DFT results

formula  case  theory  remark  IR intensity per cell from the dynamic dipole normal to the surface [km/mol]
(101)-oriented alpha-cristobalite SiO<sub>2</sub> with 4.9 Q3 Si-OH surface sites per nm²  band of the Si-O stretch of O bonded to Hf and Si (one mode per cell) at the reacting site after the step O-H* + HfCp2Me2 → O-Hf(C5H5)2Me* + CH4, simulation cell of 1.6 nm²  DFT-PBEsol  not checked against measurements; the product may have lower forms  320